Hf1 S2 Se2 Sn1 (space group Pm, monoclinic)
functional: HSE06
calculated band-gap energy: 0.2 eV

B2 nickel monoaluminide (space group Pm-3m, cubic)
functional: LDA
near-Fermi-level density of states (DOS, window half-width ≈ 0.2 eV): 0.412 states/eV per atom
⟨vF⟩: 7.050 10⁵ m/s

(11-20)-oriented C1 F1 K1 O3 Sr1 surface (space group P-6m2, hexagonal), 13.1 Å thick
functional: r2SCAN
mean NN distance: 1.824 angstrom
vertical distance between the film's topmost and bottommost nuclei: 12.61 angstrom
closest atom–atom distance: 1.261 angstrom

Lu1 O7 Sc1 Si2 (space group C2, monoclinic), neutral O vacancy defect (VO) (site 1 of 4), supercell of 33 atoms
functional: PBEsol
calculated largest Eg near the Fermi energy: 2.805 eV
calculated HOMO-LUMO gap: 2.805 eV

Pb6S5Se (space group P2/m), Ge substituting for Pb (site 1 of 4), 1 in 12
functional: PBEsol
energy of substitution: 0.8 eV

θ-Al2Cu (space group I4/mcm)
functional: LDA
enthalpy of formation: -0.2 eV per atom
measured: formation enthalpy = -40.2 kJ/mol (θ)

ordered Ga0.5Al0.5N (space group Pmc21, orthorhombic), substitutional Sn on the Ga site (SnGa), 1/8 substitution
functional: PBEsol
unit-cell parameter a: 3.172 angstrom
b lattice parameter: 5.487 angstrom
c lattice constant: 5.161 angstrom
mean dopant-site bond length (CN = 4): 2.136 angstrom
relative change in mean atomic volume: 2.922 %

Hf1 Se4 Ta1 (space group P2/m, monoclinic), two-dimensional (2D) nanosheet, 1 monolayer
functional: r2SCAN+D3(BJ)-ATM
WF: 4.9 eV

(010)-oriented Pd1 Pt1 Te4 surface (space group C2/m, monoclinic), 8.1 Å thick
functional: LDA
WF: 5.0 eV

Al1 In1 N4 Sc2 (space group Cmmm, orthorhombic)
functional: revPBE
enthalpy of formation: -0.9 eV per atom

ordered GaSe0.25S0.75 (space group P3m1, trigonal), neutral S vacancy defect (VS) (site 2 of 3), 32-atom supercell at -0.8% (0001) epitaxial strain
functional: rev-vdW-DF2
mean radial shift ⟨Δr⟩ of the defect's first neighbours (negative if inward): -0.162 angstrom
largest displacement of a host atom: 0.164 angstrom

TaW2Mo (space group Cmm2)
functional: EAM (force field)
bulk modulus B0: 268 GPa

PbCdTe2 (space group R-3m)
functional: PET-OMat-S (machine-learned potential)
remark: without LO-TO splitting
highest-frequency Γ mode without LO–TO splitting: 107 1/cm

(110)-oriented cubic cadmium selenide surface (space group F-43m, cubic), 8.8 Å thick
functional: PBEsol
conduction band minimum below the vacuum level: 4.4 eV
measured: CdSe (hexagonal, P63mc): electron affinity = 4.95 eV

WMoS2Se2 (space group Pm)
functional: PBE+D3(BJ)
lowest ω_opt(Γ) (< 0 if imaginary): 122.7 1/cm

cubic calcium fluoride, neutral F vacancy defect (VF), Ca-rich limit, 24-atom supercell
functional: PBE
remark: doubtful: it includes the strain energy of another functional's geometry
formation energy: 1.1 eV

Al2 Nb1 Ru1 (space group I-4m2, tetragonal), substitutional Pt on the Ru site (PtRu), 1/8 substitution
functional: PBEsol
near-Fermi-level density of states (DOS, window half-width ≈ 0.4 eV): 0.539 states/eV per atom

(111)-oriented fcc copper surface, 8.2 Å thick
functional: PBEsol
surface energy γ: 1.6 J/m^2
measured: Cu (Fm-3m): mean surface energy = 1.65 J/m² (solid-vapour)

(11-20)-oriented PdCoO2 delafossite surface, 8.4 Å thick
functional: PBEsol
near-Fermi-level density of states (DOS, window half-width ≈ 0.2 eV): 0.511 states/eV per atom

rhombohedral bismuth telluride
functional: r2SCAN+D3(BJ)
unit-cell parameter a: 4.394 angstrom
c lattice constant: 31.35 angstrom
mass density: 7.611 g/cm^3
mean NN distance: 3.100 angstrom
average layer spacing d_avg: 10.45 angstrom
measured: a = 4.383, c = 30.487 Å (hexagonal), density = 7.74 g/cm³ (tellurobismuthite)

Bi1 Cs1 F4 (space group R-3m, rhombohedral)
functional: PBE0@PBE
calculated band-gap energy: 6.9 eV

Nb2O5 (space group Pmmn)
functional: r2SCAN
enthalpy of formation: -2.9 eV per atom
measured: Nb2O5 (phase not stated): formation enthalpy = -462.96 kcal/mol (298 K)

Sc3CoC4 (space group Immm), (010) surface, 4.3 Å film
functional: PBEsol
surface energy γ: 2.5 J/m^2

TiCl3, Fe substituting for Ti in a sheet, 1 in 8
functional: PBE
remark: doubtful: the moment doesn't fit the electron count, so bands are partly filled on this k-mesh
calculated largest Eg near the Fermi energy: 1.097 eV
calculated HOMO-LUMO gap: 0.000 eV